Computed values

PBEsol gives Y4HfZrN6 (C2/m, no. 12) ((001) plane strained biaxially by -2.4%) a D(E) averaged from about 0.4 eV below to about 0.4 eV above E_F of 0.183 states/eV per atom, an elastic strain energy of 21.79 meV per atom and a direction-averaged in-plane stress σ_ip (positive for tension) of -11.36 GPa. PBEsol predicts that Zr2Co3Al (R-3m, no. 166) has a D(E) averaged from about 0.4 eV below to about 0.4 eV above E_F of 1.042 states/eV per atom. HSE06 predicts that AlTe (Fm-3m, no. 225) has a D(E) averaged from about 0.4 eV below to about 0.4 eV above E_F of 0.347 states/eV per atom. r2SCAN predicts that LaYNi2 (Pm, no. 6) has a D(E) averaged from about 0.4 eV below to about 0.4 eV above E_F of 0.736 states/eV per atom, a maximum zone-centre vibrational frequency of the computational cell of 157.6 cm⁻¹ and an energy of mixing ΔE_mix (reference states: LaNi and YNi, both in space group Cmcm) of 14.26 meV per atom. optB86b-vdW predicts that Y3AgAuIn (I4/mmm, no. 139) has a D(E) averaged from about 0.4 eV below to about 0.4 eV above E_F of 0.784 states/eV per atom. LDA predicts that YWO4 (C2/c, no. 15) has a D(E) averaged from about 0.4 eV below to about 0.4 eV above E_F of 0.476 states/eV per atom. PBEsol gives Ti6Mn3TlCd2 (Cmmm, no. 65) a D(E) averaged from about 0.4 eV below to about 0.4 eV above E_F of 0.732 states/eV per atom, a G_H of 54.63 GPa, an isotropic Young's modulus in the Voigt–Reuss–Hill (VRH) scheme of 144.6 GPa, an isotropic Poisson ratio (VRH) of 0.323, a longitudinal acoustic velocity (polycrystalline average) of 5.163 km s⁻¹ and an isotropic aggregate V_S of 2.640 km s⁻¹. PBEsol gives SrPd4Ag (F-43m, no. 216) a D(E) averaged from about 0.4 eV below to about 0.4 eV above E_F of 0.621 states/eV per atom, a G_H of 40.85 GPa, an isotropic Young's modulus in the Voigt–Reuss–Hill (VRH) scheme of 110.1 GPa, a C11 of 165.8 GPa, a C12 of 97.00 GPa and a C44 of 45.81 GPa. PBEsol predicts that Os (P63/mmc) (remark: doubtful) has a D(E) averaged from about 0.4 eV below to about 0.4 eV above E_F of 0.569 states/eV per atom. rSCAN gives TaNiGe (Pnma) a D(E) averaged from about 0.4 eV below to about 0.4 eV above E_F of 0.525 states/eV per atom. PBEsol predicts that Ca2RhAgN (P4/mmm) has a D(E) averaged from about 0.4 eV below to about 0.4 eV above E_F of 0.386 states/eV per atom. PBEsol gives SrNi2Al9 (P6/mmm, no. 191) a D(E) averaged from about 0.4 eV below to about 0.4 eV above E_F of 0.358 states/eV per atom. r2SCAN gives Ba5Sr3Au4 (Cm, no. 8) a D(E) averaged from about 0.4 eV below to about 0.4 eV above E_F of 0.828 states/eV per atom and a maximum zone-centre vibrational frequency of the computational cell of 103.1 cm⁻¹. LDA+U predicts that EuZn (P4/mmm, no. 123) has a D(E) averaged from about 0.4 eV below to about 0.4 eV above E_F of 0.610 states/eV per atom and a maximum spin magnetic moment on a single atom of 6.754 Bohr magnetons. MS2 predicts that B2 TiCo has a D(E) averaged from about 0.4 eV below to about 0.4 eV above E_F of 0.667 states/eV per atom, an electron spin polarization in an energy window around E_F of 61.64 % and a maximum spin magnetic moment on a single atom of 1.299 Bohr magnetons. r2SCAN predicts that Ti3C2P (P6_3/mmc, no. 194) has a D(E) averaged from about 0.4 eV below to about 0.4 eV above E_F of 0.348 states/eV per atom.